Task: estimate the r2SCAN+rVV10 result for tetrakis(dimethylamido)hafnium adsorbed on a full inhibitor layer of HCOOH (bound by HCOOH + OH* → CHO2* + H2O; 4.1 per nm²) on amorphous SiO2 with 4.1 OH per nm² (1.45 nm² cell) (remark: not checked against measurements; one patch of a glass that a learned potential made; the slab has a lower form).
Answer: non-dissociative adsorption energy (negative if bound) -0.92 eV